α-cristobalite SiO2(101) terminated by 4.9 non-geminal single silanol groups per nm², reaction O-Fe(C5H5)* + HCOOH → O-Fe(O2CH)* + CpH (co-reactant's ligand exchange; following O-H* + FeCp2 → O-Fe(C5H5)* + CpH; the grafted Fe is bonded to one O and one OH of the surface), 1.63 nm² simulation cell by HSE06-D3(BJ)//r²SCAN+rVV10 (remark: r2SCAN+rVV10 missed its lab check on barriers) => Ea from the adsorbed state 0.50 eV, ΔETS with reactants at infinite separation as reference -0.36 eV, Ea,rev (from adsorbed products) 0.39 eV, maximum uphill energy along the full pathway through desorption, from any state to any later one 0.54 eV
Ge(111), with one F on each top Ge atom, etch step (*Ge)3GeF + MeOH(g) → (*Ge)3Ge(OCH3) + HF(g) (MeOH replacing F), 1.25 nm² cell by HSE06-D3(BJ)//r²SCAN+rVV10 (remark: r2SCAN+rVV10 missed its lab check on barriers) => Ea from the adsorbed state 0.48 eV, saddle-point energy relative to the separated reactants -0.07 eV, reverse activation barrier relative to the adsorbed products 0.38 eV, effective activation energy Ea,eff (largest uphill climb from any state to a later one, desorption included) 0.48 eV